Calculated properties

r²SCAN gives an O atom (bonded to 1 In, 2 Ga and 1 Zn; 3.68 Å from the defect) at interstitial H (charge -1; as a hydroxyl; nearest metals Zn at 2.4 Å, Zn at 2.5 Å, Ga at 2.5 Å, Ga at 2.5 Å and In at 2.8 Å) in amorphous-phase InGaZnO4 (remark: not checked against measurements; a learned potential made the glass; metals trap two of the electrons, and in HSE06 such forms are almost never as stable as charge +1; without the cell's charged background, about 0.2 eV higher per unit of positive charge; with the core hole its sign may differ) an initial-state oxygen 1s core-electron binding energy minus its mean value in the film without defects of -0.41 eV and an initial-state O 1s core-level binding energy shift relative to the same atom in the defect-free structure of -0.17 eV.